Simulation summary

Q: What does rev-vdW-DF2 give for MgP₂Sb₂Si₂Zn (space group C2) (remark: doubtful: it includes the strain energy of another functional's geometry)?
A: The mixing energy relative to MgZnSi₂P₄ and MgZnSi₂Sb₄ in the I4̄ structure is 60.81 meV per atom.